Simulation summary

Within r²SCAN with semicore states, a Ga atom (bonded to 4 O at 1.77 to 1.87 Å) in amorphous Ga$_2$O$_3$ (defect-free quenched configuration #8) (remark: such values missed their lab check; a learned potential made the glass) is found to have a gallium-71 quadrupolar coupling C_Q of 23.8 MHz.
Within r²SCAN with semicore states, a Ga atom (bonded to 6 O at 1.89 to 2.08 Å) in amorphous In-Ga-Zn-O (In:Ga:Zn = 1:4:1) (defect-free quenched configuration #7) (remark: such values missed their lab check; a learned potential made the glass; the sign means little, as η is near 1) is found to have a gallium-71 quadrupolar coupling C_Q of -11.6 MHz.
A Ga atom (bonded to 5 O; to 6 O without the defect; 3.35 Å from the defect) at an O vacancy (charge 0; the missing O was bonded to 3 Ga; nearest metals Ga at 1.5 Å, Ga at 1.5 Å, Ga at 2.0 Å, Ga at 3.2 Å and Zn at 3.3 Å) in amorphous Ga-Zn-O with Ga:Zn = 5:1 was studied in LAK on r²SCAN geometries (remark: such values missed their lab check; a learned potential made the glass), where its gallium-71 quadrupolar coupling C_Q equals 24.9 MHz.
A Ga atom (bonded to 4 O; 3.66 Å from the defect) at interstitial H (charge +1; as a hydroxyl; nearest metals Ga at 2.3 Å, In at 2.4 Å, Ga at 2.5 Å, In at 2.7 Å and Ga at 2.8 Å) in amorphous In-Ga-O with In:Ga = 1:5 was studied in LAK on r²SCAN geometries (remark: such values missed their lab check; a learned potential made the glass), where its gallium-71 quadrupolar coupling C_Q equals 26.4 MHz.
A Ga atom (bonded to 4 O; 3.88 Å from the defect) at interstitial H (charge -1; as H on metal; nearest metals Ga at 1.6 Å, Zn at 1.9 Å, Ga at 3.0 Å, Ga at 3.3 Å and Ga at 3.6 Å) in amorphous Ga-Zn oxide (Ga:Zn = 2:1) was studied in LAK on r²SCAN geometries (remark: such values missed their lab check; a learned potential made the glass; usually not the lowest form at this charge; includes a lasting rearrangement of the glass), where its gallium-71 quadrupolar coupling C_Q equals 17.0 MHz.
A Ga atom (bonded to 5 O; 3.38 Å from the defect) at an O vacancy holding one H (charge -1; as H on metal; the missing O was bonded to 2 Ga and 1 Zn; nearest metals Ga at 1.8 Å, Ga at 1.8 Å, Zn at 2.4 Å, Zn at 3.0 Å and Zn at 3.3 Å) in amorphous Ga-Zn-O with Ga:Zn = 1:1 was studied in HSE06 on r²SCAN geometries (remark: such values missed their lab check; a learned potential made the glass; metals trap two of the electrons), where its gallium-71 quadrupolar coupling C_Q equals -21.5 MHz.
A Ga atom (bonded to 5 O at 1.81 to 2.00 Å) in amorphous In-Ga-Zn oxide (In:Ga:Zn = 2:3:1) (defect-free, quenched sample 3) was studied in r²SCAN with semicore states (remark: such values missed their lab check; a learned potential made the glass), where its gallium-71 quadrupolar coupling C_Q equals -13.3 MHz.
Within HSE06 on r²SCAN geometries, a Ga atom (bonded to 6 O; 2.57 Å from the defect) at interstitial H (charge -1; as a hydroxyl; nearest metals Ga at 2.5 Å, Ga at 2.6 Å, In at 2.9 Å, In at 3.1 Å and Ga at 3.3 Å) in amorphous In-Ga oxide (In:Ga = 1:2) (remark: such values missed their lab check; a learned potential made the glass; it may ionize in a larger cell; metals trap two of the electrons, and in HSE06 such forms are almost never as stable as charge +1) is found to have a gallium-71 quadrupolar coupling C_Q of -12.1 MHz.